Calculated properties

Q: What does r²SCAN+rVV10 give for the band of the Si-O stretch of OH bonded to Si (mixed with the motion of the slab's own bonds; 3 modes per cell) at the reacting site after the step O-H* + HfBr4 → O-HfBr3* + HBr on SiO₂(101) (α-cristobalite, 4.9 single silanols/nm²) (lateral cell size 1.6 nm²) (remark: such values missed their lab check in r2SCAN+rVV10; the product may have lower forms)?
A: The intensity-weighted band centre (harmonic) is 971 1/cm and the vibrational wavenumber in the harmonic approximation with hydrogen exchanged for deuterium is 948 1/cm.

Q: What does harmonic transition-state theory on optB88-vdW//rev-vdW-DF2 give for the reaction Al(CH3)2Cl* → Al(CH3)Cl* + CH3* on Al/Co-terminated CoAl(110) precovered with 6.6 CH3 per nm² (0.91 nm² cell) (remark: the same calculation in rev-vdW-DF2 missed its lab check on clean surfaces' barriers; the layer rearranges into a higher form than its reference, and a lower one may exist; an adsorbed state may be short-lived; the barrier may be too high, as the path starts above the reactants' lowest state; the saddle has no imaginary mode on a rigid slab; may be too fast, as any rise to the separated fragments isn't counted)?
A: The log10 k_fwd (s⁻¹) at 200 °C is 1.5, the log10 k_fwd (s⁻¹) at 300 °C is 3.4 and the log10 k_fwd (s⁻¹) at 400 °C is 4.8.

Q: What does r²SCAN give for Ga on Zr's site next to N on O's site in monoclinic ZrO2 (space group P21/c) (in its lowest form at each charge) (remark: the supercell may bias an open shell's anisotropy; not checked against measurements)?
A: The minimum eigenvalue of the elastic dipole tensor P(q = +3), electron chemical potential at the VBM (positive for a defect that expands the host) is 1.4 eV, the middle of the three eigenvalues of the elastic dipole P, charge state q = +3, Fermi level pinned at the VBM, P > 0 for expansion is 8.1 eV and the elastic dipole tensor, max. principal value (q = +3, EF at VBM, > 0 for expansion) is 11.1 eV.

Task: estimate the r²SCAN+rVV10 result for polar o-ZrO₂ co-doped with cation-site Al (3.12%) and anion-site Cl (1.56%) (σ = 0, one Zr₃₁AlO₆₃Cl SQS supercell, coherent polarization reversal with polar/spacer layer exchange).
Answer: anion switching displacement relative to the cations (mean) 0.509 Å and path-averaged dynamical charge of the anion -1.95 e

Task: estimate the r²SCAN with a full core hole result for the O atom (of those within 4 Å) whose 1s level changes most at an O vacancy (charge 0) in a-In-Zn-O (cation ratio In:Zn = 5:1) (remark: such values missed their lab check; a learned potential made the glass; most sites may ionize in a larger cell; some sites aren't minima in HSE06; some sites include a lasting rearrangement of the glass).
Answer: 21-site average of the O K-shell photoabsorption threshold Eth (0.25 Mb crossing, 1 eV smearing, calibrated to the experimental ZnO peak position) 531.34 eV, 21-site minimum of the O K-shell photoabsorption threshold Eth (0.25 Mb crossing, 1 eV smearing, calibrated to the experimental ZnO peak position) 530.48 eV, maximum O K-edge absorption onset over 21 sites (cross-section threshold 0.25 Mb, 1 eV broadening, calibrated to the measured ZnO peak) 531.84 eV, 1σ width of the distribution of O K-edge absorption onset energies over 21 sites 0.31 eV, average O K-edge XAS onset for the 3 atoms with 2 In and 2 Zn nearest neighbors (σ_abs = 0.25 Mb, 1 eV broadening, calibrated against the measured peak of ZnO) 531.54 eV and onset energy E_onset of the O K absorption edge at 0.25 Mb (average of the 4 sites with a first coordination shell of 3 In, 1 eV broadening, calibrated against the measured ZnO peak) 531.09 eV

Q: What does HSE give for interstitial Au in MgO (space group Fm-3m) (in the lowest form on its migration path) (remark: not checked against measurements)?
A: The minimum eigenvalue of the elastic dipole tensor P(q = +1), electron chemical potential at the VBM (positive for a defect that expands the host) is 26.2 eV, the middle of the three eigenvalues of the elastic dipole P, charge state q = +1, Fermi level pinned at the VBM, P > 0 for expansion is 38.3 eV and the elastic dipole tensor, max. principal value (q = +1, EF at VBM, > 0 for expansion) is 44.3 eV.

Q: What does r²SCAN give for the Au_Si-Ge_Si associate in diamond cubic silicon (space group Fd-3m, No. 227) (M_tot = 3 μ_B at q = 0, M_tot = 2 μ_B at q = -1, metastable state at q = -1) (remark: the spin is unsure; the pair isn't bound at some charges)?
A: The total mass-weighted distortion ΔQ (0/-1) is 2.26 amu^½ Å and the peak atomic displacement for the 0/-1 charge-state pair is 0.12 Å.

Task: estimate the r²SCAN result for an O atom (neighbours Zn at 1.93 Å (which has 4 O), Zn at 1.94 Å (4 O), Ga at 2.02 Å (5 O), In at 2.25 Å (6 O)) in amorphous phase of In-Ga-Zn-O with 5:1:6 cation stoichiometry (undefected host, quenched structure no. 6) (remark: not checked against measurements; a learned potential made the glass).
Answer: initial-state O 1s core-level shift (CLS) from the mean O binding energy in the defect-free film -0.29 eV

Task: estimate the rev-vdW-DF2 result for bond cleavage in CH₃OH* to yield CH₃O* and H* on Mo(321) with an acetylacetonate adlayer of 1.8 ligands nm⁻² (1.67 nm² cell, acac: acetylacetonate) (remark: the layer has a lower arrangement that the search missed).
Answer: TS O···H distance (bond cleavage) 1.22 Å, absolute value of the transition-state imaginary frequency, frozen slab 1305 1/cm, total net Bader charge of the adsorbed species in the TS geometry -0.31 e and zero-point energy contribution to the forward activation barrier -0.19 eV

Q: What does r²SCAN ΔSCF give for an O atom (neighbours Zn at 2.03 Å (which has 4 O), Zn at 2.03 Å (4 O), In at 2.12 Å (5 O), In at 2.21 Å (5 O)) in a-In-Zn-O (cation ratio In:Zn = 1:1) (undefected host, quenched structure no. 7) (remark: not checked against measurements; a learned potential made the glass)?
A: The O 1s chemical shift in binding energy, referenced to the average of all O sites in the defect-free film is 0.37 eV.

Q: What does RPBE on rescaled r²SCAN geometries give for (111) cleavage through a layer of substitutional Pb on Ir sites in iridium (Ir) (space group Fm-3m, No. 225) (1 Pb per 4 primitive in-plane unit cells (planar density 3.91 × 10¹⁴ cm⁻²), electrically neutral cell, fracture plane between layers initially 2.22 Å apart) (remark: not checked against measurements)?
A: The relaxed work of separation W_sep (both surfaces combined) is 2.19 J/m^2.

Task: estimate the LAK + defect scattering theory result for Cl on Si's site near Si on Ti's site in pentatitanium trisilicide (Ti₅Si₃) (space group P6₃/mcm, No. 193) (replacing a single Ti atom at Wyckoff position 4d) (remark: not checked against measurements; only the initial slope, as a whole at.% may add far less; probably only metastable against splitting into two defects).
Answer: average residual resistivity per at.% over crystal directions, dilute limit 97.4 μΩ cm per at.%

Q: What does DD-r²SCAN give for the As_N-V_N associate in wurtzite gallium nitride (space group P6₃mc, No. 186) (N↑ − N↓ equivalent to 1 μB at q = +2 and 0 μB at q = +1) (remark: one charge is never the lowest (negative U); such values missed their lab check)?
A: The reorganisation energy λ for q = +2, starting at the q = +1 equilibrium geometry is 0.65 eV, the HR factor, q = +2, starting at the q = +1 geometry is 26, the effective harmonic phonon energy of the q = +2 potential energy curve in the +2/+1 configuration coordinate diagram is 21 meV, the reorganisation energy λ for q = +1, starting at the q = +2 equilibrium geometry is 0.83 eV, the HR factor, q = +1, starting at the q = +2 geometry is 29 and the effective harmonic phonon energy of the q = +1 potential energy curve in the +2/+1 configuration coordinate diagram is 25 meV.

Task: estimate the ωB97M-V//ωB97X-D3(BJ) result for the gas-phase protolysis TaH3Cp2 + N2H4 → TaH2(NH2NH)Cp2 + H2 (remark: this method missed its lab check on transition metals' reaction enthalpies).
Answer: H(products) − H(reactants) at 298 K 18.2 kJ/mol, ΔrG(100 °C, 1 bar) 33.5 kJ/mol, ΔrG(200 °C, 1 bar) 37.6 kJ/mol, ΔrG(300 °C, 1 bar) 41.3 kJ/mol and ΔrG(400 °C, 1 bar) 44.9 kJ/mol

Task: estimate the TASK on r²SCAN geometries result for the P-4m2 phase of Si₃Ge with tellurium substituted for 3.12% of its germanium atoms (3.8×10²⁰ dopants per cm³) (ordered alloy, neutral dopants in a periodic supercell, undoped r2SCAN lattice parameters, without SOC) (remark: not checked against measurements).
Answer: EF − EC (rigid-band approximation, undoped host at the same electron concentration) 0.456 eV and Fermi-level DOS of the undoped crystal in the rigid-band approximation (RBA) at the same electron density n 4e+21 per eV per cm³

Task: estimate the r²SCAN result for sphalerite-structure GaN:(Be,Sn) with 12.5 at.% Be and 12.5 at.% Sn relative to all cations (zero stress, one Ga₃₆Be₆Sn₆N₄₈ special quasirandom structure (SQS)) (remark: not checked against measurements).
Answer: relative energy (wurtzite phase = 0) -14.3 meV per formula unit

Task: estimate the LAK on r²SCAN geometries result for an O atom (bonded to 2 In and 2 Ga; 3.54 Å from the defect) at an O vacancy (charge 0; the missing O was bonded to 1 In and 2 Ga; nearest metals Ga at 1.4 Å, In at 1.7 Å, Ga at 2.6 Å, Ga at 3.5 Å and Ga at 3.5 Å) in a-In-Ga-O (cation ratio In:Ga = 1:5) (remark: such values missed their lab check; a learned potential made the glass; includes a lasting rearrangement of the glass).
Answer: C_Q (e²qQ/h) of ¹⁷O 3.44 MHz

Q: What does RPBE give for platinum dialuminide (PtAl₂) (space group Fm-3m, No. 225) (CaF2-type lattice under a superposed triaxial tension of 2 GPa, sheared in the (001) plane in the [110] direction, other stresses relaxed, referenced to the hydrostatic state) (remark: not checked against measurements; in r2SCAN an instability sets in before the peak)?
A: The τ_ideal (true shear stress, first peak) is 12.7 GPa and the shear strain (engineering) at peak stress is 42 %.

Task: estimate the r²SCAN on r²SCAN+rVV10 geometries result for a surface Ga atom (bonded to 3 As, and to O of the adsorbate; 0.3 Å below the adsorbate-free surface's top heavy atom) beside intact adsorbed AlMe2(OiPr) on bare GaAs(110) (coverage 0.74 per nm²).
Answer: atoms-in-molecules (AIM) charge on Ga in the ground state 0.92 e and final-state partial charge on Ga from Bader analysis, including the charge of the core hole 0.89 e

Q: What does r²SCAN with HSE06 band edges give for interstitial Li in tetragonal BaTiO3 (space group P4mm) (in the growth that favours it most, with chemical potentials relative to the elements of -0.43 eV for Li) (remark: the perfect host is probably unstable at 0 K; a lower state may be missing; not checked against measurements)?
A: The charge-state +1 formation energy (EF at the VB maximum) is -2.23 eV and the E_form (EF at midgap) is -0.58 eV.

Task: estimate the LAK on r²SCAN geometries result for a Ga atom (neighbours O at 1.85, 1.86 and 1.88 Å; H at 1.59 Å; nearest metal Ga at 3.04 Å; 1.59 Å from the defect) at an O vacancy with one H 2.7 Å away (charge 0; as H on metal; the missing O was bonded to 2 In and 2 Ga; the metals nearest to the vacant site are In at 1.9 Å, Ga at 2.1 Å, In at 2.2 Å, Ga at 2.5 Å and Ga at 3.6 Å) in amorphous In-Ga oxide (In:Ga = 2:1) (remark: a learned potential made the glass; this form is never the stable one in HSE06).
Answer: spin-up minus spin-down s-electron count in the atomic PAW sphere 0.004 electrons, p contribution to the atom's net spin in its projector augmented-wave (PAW) sphere 0.012 electrons and d-orbital spin population in the atom's PAW sphere 0.003 electrons

Q: What does r²SCAN give for 4H-SiC (P63mc) with Te on 1.56% of the C sites (7.6×10²⁰ cm⁻³) (periodic array of neutral dopants, site beside 4 Si (hexagonal), at the undoped r2SCAN lattice, site symmetry m, no spin-orbit coupling) (remark: not checked against measurements; another form is close in energy, and other methods may prefer it)?
A: The shift of the lowest VBM sublevel (doped − undoped) is -0.238 eV, the SW of the lowest VBM sublevel is 23 %, the shift of the second-lowest VBM sublevel (doped − undoped) is 0.055 eV, the second-lowest-sublevel spectral weight of the split valence band edge Ev is 44 %, the doping shift of the third-lowest level of the split valence-band edge is 0.269 eV and the spectral weight of the third-lowest level into which the valence band edge splits is 24 %.

Task: estimate the rev-vdW-DF2 result for Al(N(CH3)2)2(acac) adsorbed on Al-terminated NiAl(100) (acac: acetylacetonate) (remark: this method missed its lab check on binding energies).
Answer: ΔG_ads (harmonic approximation, 200 °C, 10 Pa) -2.39 eV, ΔG_ads (harmonic approximation, 300 °C, 10 Pa) -2.03 eV and ΔG_ads (harmonic approximation, 400 °C, 10 Pa) -1.67 eV

Task: estimate the GGA-PBEsol result for random substitution of tantalum by copper in tantalum (Ta) (space group Im-3m, No. 229) (c = 12.0/100 per lattice site).
Answer: closest Cu···Cu contact 2.60 Å, smallest separation between any copper atom and its nearest tantalum neighbour 2.64 Å and closest Ta···Ta contact 2.70 Å

Q: What does DD-PBE0 give for a-InGaZnO (In:Ga:Zn = 4:2:3) with one O atom replaced by F (averaged across sites) (remark: a learned potential made the glass; not checked against measurements; a lower hop is often missed; one hop doesn't show how mobile it is)?
A: The lowest Em for one F hop, q = +1 is 1.68 eV.

Q: What does HSE give for a vacant O site near the interface of SiO₂ on 4H-SiC (0001) and (000-1) (3.1 Å into the amorphous SiO2 from interface 1, the Si face, (0001), of 4H-SiC against SiO2, total charge 0, reaction: Si-Si + a free H atom → Si• + H-Si, or a bridge of H) (remark: one path at one site in one model; not checked against measurements)?
A: The saddle-point energy relative to the neutral site and a free H atom is 1.19 eV and the EFS relative to neutral site + free H atom is -0.86 eV.

Q: What does ωB97M-V/SMD//B3LYP-D4 give for the reaction in which HF₂⁻ cleaves the Hf–N bond of HfF₃-NH₂, a model fragment of an oxidised hafnium nitride surface, in an aqueous medium (extra explicit waters: 3, etchant: 1 M, path: new group binds to the metal first) (remark: this method missed its lab check; includes the metal's uptake of water; the metal may hold too few waters)?
A: The ΔEel(separated reactants → product complex) is -309.6 kJ/mol.

Task: estimate the optB88-vdW//rev-vdW-DF2 result for the surface reaction Ta(CH₃O)(NH₂)* → Ta(NH₂)* + CH₃O* on the N termination of ε-phase TaN(10-11) (remark: the same calculation in rev-vdW-DF2 missed its lab check).
Answer: forward activation barrier from the adsorbed reactant 0.87 eV

Task: estimate the r²SCAN result for In migration by the interstitial mechanism in ZrN (space group Fm-3m).
Answer: Bader charge of In in the lowest-energy configuration -0.71 e, m_In, lowest-energy state 0 μ_B, defect-induced volume change upon relaxation, lowest-energy state 30.8 Å3, closest In-N contact in the lowest-energy structure 2.03 Å and closest In-Zr contact in the lowest-energy structure 2.51 Å

Task: estimate the HSE06 on r²SCAN geometries result for a Ga atom (bonded to 4 O; 3.35 Å from the defect) at interstitial H (charge -1; as H on metal; nearest metals Ga at 1.6 Å, Zn at 2.3 Å, Zn at 2.4 Å, Ga at 2.7 Å and Zn at 3.1 Å) in amorphous phase of In-Ga-Zn-O with 1:3:2 cation stoichiometry (remark: such values missed their lab check; a learned potential made the glass; usually not the lowest form at this charge).
Answer: C_Q(⁷¹Ga) -8.9 MHz

Task: estimate the HSE06 on r²SCAN geometries result for an O atom (bonded to 3 In and 1 Zn; 3.47 Å from the defect) at an O vacancy (charge 0; the missing O was bonded to 3 In and 1 Zn; nearest metals In at 2.1 Å, In at 2.1 Å, Zn at 2.6 Å, In at 2.9 Å and Zn at 3.7 Å) in amorphous phase of In-Ga-Zn-O with 10:1:1 cation stoichiometry (remark: such values missed their lab check; a learned potential made the glass).
Answer: C_Q (e²qQ/h) of ¹⁷O 2.05 MHz

Task: estimate the DD-PBE0 on HSE06 geometries result for the N_O-Si_Y associate in cubic yttria (charge -1, spin 1/2, on the Y site with 6 O at a mean 2.28 Å, about C1 symmetry, nucleus: Y with 6 O at 2.19 to 2.62 Å, with the most spin) (remark: hardly checked against measurements for such a metal; this charge is never the stable one; the orbital term is left out, and may be large; the isotropic part lacks core polarization).
Answer: ⁸⁹Y Fermi contact coupling a_iso -78.1 MHz and A_dip(⁸⁹Y) (A∥ = A_iso + 2A_dip) -4.38 MHz